Task: estimate the transition-state theory on r2SCAN+rVV10 result for the reaction Si-CH3 + H2O → Si-OH + CH4 of one molecule with one Si-CH3 bond in hydrogenated amorphous silicon carbonitride (SiCN:H) with 39% H (modelled as Si36N22C28H54) (at one 1.87 Å bond picked for a low transition state, with the attacked Si bonded to 2 N and 2 C, and the leaving C to 3 H and 1 Si at angles of 109°, 110° and 114° to the bond) (remark: not checked against measurements; the glass is a bond-switching model; no tunnelling or back reaction).
Answer: decadic logarithm of the kinetic prefactor in s⁻¹ with the zero-point vibrational term at 900 °C 12.4